First-principles data

When the recoil ejection of AlBr from the surface of surface obtained by adding 3.6 Br atoms per nm² to bare Al(111) (outward-normal kick to the whole AlBr group incl. shared ligands, 9 Al-Al and 1 Br-Al bonds to the surface, Al 2.66 Å below the highest atom, 0.83 nm² cell, 0 K, single trajectory at 3.212 eV recoil) is calculated with r2SCAN molecular dynamics, the vertical displacement of AlBr at 23.01 fs is 0.54 Å, the vertical displacement of AlBr at 44.76 fs is 1.03 Å, the vertical displacement of AlBr at 70.07 fs is 1.54 Å, the vertical displacement of AlBr at 97.34 fs is 2.03 Å, the vertical displacement of AlBr at 132.4 fs is 2.52 Å and the vertical displacement of AlBr at 183.05 fs is 3.01 Å.